Simulation summary

the CsCl-type NiAl(110) / 11 atomic planes of Ta-terminated rock-salt TaN(111) / CsCl-type NiAl(110) junction, listed from the bottom up, matched at 8:11:8 surface cells, strained by up to 2.4%, each crystal's close-packed rows turned from the last one's by 8° then 8°
functional: PBEsol + Landauer transport
remark: the same calculation in r2SCAN missed its lab check on sharp joins of pure metals; an idealized interface; a layer is distorted or partly rebuilt; a lower structure may exist
resistance-area product: 3.01 fΩ m²
⟨R⟩, average electron reflection probability: 75.6 %
specific Landauer conductance (per unit area): 0.2514 ×10¹⁵ S/m²

near-interface oxygen vacancy in a-HfO2/a-SiO2, 5.5 Å into the amorphous HfO2 from interface 1, site bonded to 3 Hf, EF at the VBM of amorphous HfO2, vs. O2 molecules
functional: HISS
remark: one site in one model; not checked against measurements
ΔHf (q = +1): 1.78 eV
ΔHf (q = 0): 6.75 eV

Cu + Ta system (two neutral atoms in free space), lowest-lying state found, measured from the free-atom dissociation limit
functional: scalar-relativistic r2SCAN
remark: not checked against measurements; lacks spin-orbit coupling, which matters here
interatomic potential energy U(r) at r = 1.6 Å: 6.448 eV
interatomic potential energy U(r) at r = 1.8 Å: 1.055 eV
interatomic potential energy U(r) at r = 2 Å: -1.206 eV
interatomic potential energy U(r) at r = 2.2 Å: -2.057 eV

low-density amorphous InGaZnO4 (5.24 g/cm³), O atom (bonded to 1 In, 1 Ga and 1 Zn; 2.92 Å from the defect) at an O vacancy holding two H (charge 0; as two H on metals; the missing O was bonded to 1 In, 1 Ga and 1 Zn; nearest metals Ga at 1.7 Å, Zn at 1.8 Å, In at 2.7 Å, Zn at 2.8 Å and In at 3.5 Å)
functional: r²SCAN
remark: not checked against measurements; a learned potential made the glass; with the core hole its sign may differ
O 1s binding energy shift without final-state effects, relative to the O average in the defect-free film: -0.09 eV
ΔEB(O 1s, initial state) with respect to the same site in the defect-free cell: 0.07 eV

the gas-phase dissociative electron attachment e⁻ + AlCl2(OSiMe3) → AlCl(OSiMe3)⁻ + Cl
functional: PBE0-D3(BJ)//ωB97X-D3(BJ)
remark: not checked against measurements
thermochemical threshold Eth(0 K): 2.96 eV

amorphous Al2O3 with 7.2 OH/nm², reaction OH* + ethanedithiol → C2H5S2* + H2O (ethanedithiol = 1,2-ethanedithiol), 1.11 nm² surface unit cell
functional: r2SCAN+rVV10
remark: not checked against measurements; one patch of a glass that a learned potential made; the slab has a lower form
energy of the adsorbed products relative to the separated reactants: -0.81 eV
ΔE_rxn (separated reactants → separated products): -0.20 eV
desorption energy E_des of the gas-phase product: 0.61 eV

adsorbate-free Mo(110), C atom (in CH3Al; bonded to 3 H and Al) of reacted AlHMe2 (split into CH3Al (on Mo), H (on Mo) and CH3 (on Mo)), 0.89 nm⁻² coverage
functional: r2SCAN ΔSCF on r2SCAN+rVV10 geometries
remark: its lab check passed, but had no case like this; other products may be lower; a charge-transfer final state, so the main line may lie higher
C 1s binding energy (referenced to the Fermi level, calibrated to one measured line): 283.29 eV

electron-impact dissociative attachment of NbFCl2 gas forming NbCl2 and F⁻
functional: PBE0-D3(BJ)//ωB97X-D3(BJ)
remark: not checked against measurements
thermochemical threshold Eth(0 K): 2.51 eV

(101) surface of α-cristobalite SiO2 with 4.9 single Si-OH groups per nm², butanethiol adsorbed, 1.63 nm² surface unit cell
functional: ωB97M-V//r2SCAN+rVV10
remark: not checked against measurements
adsorption energy of the intact molecule, negative when bound: -0.68 eV

Si(001)-(2×1) surface terminated with hydrogen except at the reaction site, band of the antisymmetric deformation of SiH3 bonded to Ge (mixed with the antisymmetric deformation of SiH3 bonded to Si; 2 modes per cell) at the reacting site after the step Si2H6(g) → SiH3* + SiH3* (at the two atoms of one dimer (bare Si and bare Ge)), 2.4 nm² supercell
functional: r2SCAN+rVV10
remark: the product may have lower forms
portion of the band attributable to the stated motion: 56 %

aqueous cleavage of the B-O bond of [B(OH)F2-OSiH3]⁻ (a cluster model of borosilicate glass) by H3PO4, dissociative mechanism, 3 additional explicit waters, etchant concentration 1 mol/L
functional: PBE0-D3(BJ)/SMD//B3LYP-D4
remark: this method missed its lab check; no saddle was found, so a constrained structure stands in for it
Gibbs energy at 25 °C of the second transition state, where the boron–oxygen bond forms, referenced to infinitely separated reactants: 52.1 kJ mol⁻¹

the aqueous cleavage of the Si-O bond of SiF3-OSi(OH)3 (a cluster model of SiO2) by H2PO4⁻, 3 further explicit waters, etchant at 1 mol/L, associative path
functional: ωB97M-V/SMD//B3LYP-D4
remark: this method missed its lab check; no saddle was found, so a constrained structure stands in for it
electronic energy of the first transition state (Si-O bond formation) relative to the separated reactants: -62.8 kJ mol⁻¹

SiH3OC(CH3)(CHC(CH3)(O))* → SiH3* + acac* on Ir(111), acac: acetylacetonate
functional: RPBE//rev-vdW-DF2
remark: not checked against measurements; a lower, chelated state may have been missed
energy of reaction with all species adsorbed separately: -0.64 eV

gas-phase DEA reaction InOBr + e⁻ → InO⁻ + Br
functional: CCSD(T)//ωB97X-D3(BJ)
remark: not checked against measurements
thermochemical threshold Eth(0 K): 0.41 eV

amorphous In-Zn oxide (In:Zn = 5:1), In atom (bonded to 4 O; 3.88 Å from the defect) at an O vacancy holding two H (charge +2; as one H on metal and a hydroxyl; the missing O was bonded to 4 In and 1 Zn; nearest metals Zn at 2.0 Å, In at 2.3 Å, In at 2.6 Å, In at 2.7 Å and In at 2.8 Å)
functional: r²SCAN
remark: such values missed their lab check, which had only other elements; a learned potential made the glass
¹¹⁵In NQCC (C_Q): 319 MHz
quadrupole asymmetry parameter η: 0.88

LaNi2In [No. 51], crystal structure from r2SCAN, cell edges b, a, c in order of increasing length
functional: LAK
ρλ along the a axis at constant λ: 16.4 ×10⁻¹⁶ Ω m²
resistivity–mean free path product for transport along b, constant-λ approximation: 15.3 ×10⁻¹⁶ Ω m²
c-axis ρ₀λ figure of merit in the constant-mean-free-path approximation: 21.2 ×10⁻¹⁶ Ω m²
product of bulk resistivity and electron mean free path ρ0λ (constant λ, conductivity averaged over directions): 17.3 ×10⁻¹⁶ Ω m²

h-BN [P63/mmc], Si on N's site
functional: HSE06
remark: not checked against measurements
maximum stable charge state: 3 e
lowest stable defect charge state: -1 e

gaseous AlS, name: aluminium monosulfide
functional: r2SCAN-D4//ωB97X-D3(BJ)
remark: not checked against measurements
IE_v: 9.31 eV
first adiabatic ionization energy: 9.12 eV
vertical electron affinity (VEA): 2.44 eV
adiabatic electron affinity: 2.49 eV
vertical photodetachment energy of the anion: 2.52 eV

gas-phase reaction Sn(tBu)4 → Sn(tBu)3 + tBu
functional: a collision-limit estimate on r2SCAN-D4//PBE0-D3(BJ)
remark: not checked against measurements
log10 of the upper limit to the high-pressure-limit rate constant (s⁻¹) at 200 °C: -0.2
log10 of the upper limit to the high-pressure-limit rate constant (s⁻¹) at 300 °C: 3.6
log10 of the upper limit to the high-pressure-limit rate constant (s⁻¹) at 400 °C: 6.2

reaction of WF6 with HI to form WF5I and HF in the gas phase
functional: ωB97X-D3(BJ)
W-I bond length in the first product (bond formed by the reaction): 2.60 angstrom
Mayer bond order of the new W-I bond in the first product: 1.25
Hirshfeld charge of W in the first product: 0.85 e
length of the new hydrogen–fluorine bond in the second reaction product: 0.93 angstrom
Mayer's bond order for the new hydrogen-fluorine bond in the second-listed product: 0.97

H2SO4-induced splitting of SiF3-OSi(OH)3 (SiO2 model cluster) at its Si–O bond under aqueous conditions, associative alternative to the most favorable pathway found, 1 M etchant as a preformed complex, 3 added explicit waters
functional: LC-ωPBE-D3(BJ)/SMD//B3LYP-D4
remark: this method missed its lab check; rough, as a constrained structure stands in for a saddle
overall free-energy barrier ΔG‡ (25 °C, largest climb from the reactants or any earlier minimum): 60.0 kJ mol⁻¹

(10-10) face of beta-Si3N4, initially unpassivated, after 2.3 N per square nanometer are each substituted with 3 Cl, removal of one surface atom as SiCl4(g), surface unit cell of 1.32 nm²
functional: RPBE//r2SCAN+rVV10
remark: not checked against measurements; a rebuilt layer, which a real surface needn't reach; an upper bound
E_rem, lowest value among the sites found, any ligands sourced from the surface: 5.17 eV

Bi impurity at the Σ9 (221)[1-10] symmetric tilt grain boundary in face-centered cubic Al, solute coverage of one atom per 0.96 nm²
functional: PBEsol
remark: only its sign in r2SCAN was checked against measurements
Δ(2γ_int) per solute atom in the Rice-Wang model, solute in the as-cleaved position (negative = embrittling): -0.95 eV

NiSi [No. 62], vacancy-mediated Li diffusion, Si sublattice, paired with V_Si, lattice parameters b < a < c, rich limits at the elemental references or the onset of spontaneous vacancy formation, other compounds not considered
functional: RPBE on r2SCAN geometries
remark: the same calculation in r2SCAN missed its lab check; diffusion in real samples may be far faster
activation energy of diffusion with equilibrium vacancies, Ni-rich: 1.78 eV
activation energy of diffusion with equilibrium vacancies, Si-rich: 2.71 eV